Computed values

## ZrSe2I2 (C2/m)
PET-MAD-S 1.6+D3(BJ) (machine-learned potential) results
energy of formation: -1.20 eV per atom

## Sb6S4Se2Te3 (Cm)
rVV10 results
energy of formation: -0.26 eV per atom

## La-Cu-Zn-Ga compound LaCuZnGa$_2$ (I$\bar{4}$m2)
PBEsol results
energy of formation: -0.49 eV per atom

## ordered AgCl$_{0.5}$Br$_{0.5}$ (Fmm2)
r2SCAN results
energy of formation: -0.52 eV per atom

## InGa$_2$AlPN$_3$ (Cm)
MACE-MPA-0 (machine-learned potential) results
energy of formation: -0.38 eV per atom

## Ag2GeSTe2 (Cmc21)
OFR2 results
remark: doubtful: it includes the strain energy of another functional's geometry
energy of formation: -0.09 eV per atom

## strontium osmium oxide SrOs$_2$O$_6$ (P$\bar{3}$1m)
PBEsol results
energy of formation: -1.53 eV per atom

## K$_2$SBr$_5$Cl (I4mm)
PET-MAD-S 1.6+D3(BJ) (machine-learned potential) results
energy of formation: -1.15 eV per atom

## Cu-In-Sn compound Cu$_2$InSn (Pmc2$_1$)
vdW-DF-cx results
remark: doubtful: it includes the strain energy of another functional's geometry
energy of formation: 0.00 eV per atom

## Ni-Pt-Bi compound NiPtBi$_2$ (P$\bar{3}$m1)
mBEEF results
remark: doubtful: it includes the strain energy of another functional's geometry
energy of formation: -0.22 eV per atom

## Hf-Au-Zn compound HfAu$_2$Zn (Fm$\bar{3}$m)
PBEsol results
energy of formation: -0.46 eV per atom

## Mn$_2$SbVO$_6$ (P2$_1$/c)
r2SCAN results
remark: not the ground state
energy of formation: -1.98 eV per atom

## Ti-W compound TiW$_6$ (R$\bar{3}$)
optB88-vdW results
remark: doubtful: it includes the strain energy of another functional's geometry
energy of formation: -0.07 eV per atom

## AlB7N4P4 (Cm), sheet, 1 layer
OFR2 results
remark: doubtful: it includes the strain energy of another functional's geometry
energy of formation: -0.39 eV per atom

## Sn$_4$S$_2$OSe$_3$Te$_2$ (Pm)
r2SCAN results
remark: doubtful: it includes the strain energy of another functional's geometry
energy of formation: -0.40 eV per atom

## Ca-Cd compound Ca$_3$Cd$_4$ (Immm)
PBEsol results
energy of formation: -0.32 eV per atom

## Mg$_3$Zr$_2$TaZn$_3$Sn$_3$ (P$\bar{1}$)
PET-MAD-S 1.6 (machine-learned potential) results
energy of formation: -0.19 eV per atom

## Cs2Rb2Na4SeS3 (I4mm)
r2SCAN results
energy of formation: -1.29 eV per atom

## Mg-W-Rh compound Mg$_3$WRh$_4$ (I4/mmm)
PBEsol results
energy of formation: -0.40 eV per atom

## ordered Ge$_{0.5}$Sn$_{0.5}$O$_2$ (P2$_1$/c)
r2SCAN results
energy of formation: -1.85 eV per atom

## nickel zinc germanide Ni$_4$Zn$_3$Ge (I4/mmm)
LDA results
remark: doubtful: it includes the strain energy of another functional's geometry
energy of formation: -0.32 eV per atom

## La$_7$BiSb$_2$N$_2$ (I4/mmm)
PET-OMAD-S (machine-learned potential) results
energy of formation: -1.07 eV per atom

## vanadium oxide VO$_2$ (Cmcm)
PBEsol results
energy of formation: -2.31 eV per atom
expt.: VO2 (monoclinic, P21/c): formation enthalpy = -718 kJ/mol (298 K)

## ordered Cd$_{0.6}$Zn$_{0.4}$Te (I$\bar{4}$m2)
HSE06 results
energy of formation: -0.60 eV per atom

## Y-Lu-Au compound Y$_2$LuAu$_5$ (Amm2)
r2SCAN results
energy of formation: -0.88 eV per atom

## WMo$_3$Se$_4$Te$_4$ (Cm)
r²SCAN+D3(BJ) results
energy of formation: -0.46 eV per atom

## zirconium titanium cobalt germanide Zr$_3$TiCo$_4$Ge$_4$ (Cm)
HSE06 results
energy of formation: -0.47 eV per atom

## tungsten tin fluoride WSnF$_5$ (C2/c)
r²SCAN+SOC results
energy of formation: -2.07 eV per atom

## Ba3AlN3 (P63/m)
r²SCAN+D3(BJ)-ATM+SOC results
energy of formation: -0.91 eV per atom

## barium palladium selenide BaPdSe$_2$ (Cmcm)
PET-OMat-S+D3(BJ) (machine-learned potential) results
energy of formation: -1.13 eV per atom

## zirconium niobium telluride Zr$_3$NbTe$_8$ (R$\bar{3}$m)
r²SCAN+D3(BJ) results
energy of formation: -0.89 eV per atom

## Ti3Cu2Al4 (C2/m)
AM05 results
remark: doubtful: it includes the strain energy of another functional's geometry
energy of formation: -0.35 eV per atom